Computed values

When MoSe2 with Nb impurities at 10^20.6 cm⁻³, grown at 800 °C under conditions corresponding to 0.3 on a scale from anion-poor (0) to anion-rich (1) is calculated with r²SCAN (remark: an upper limit), the log10 of the compensating charge per cm³ is 12.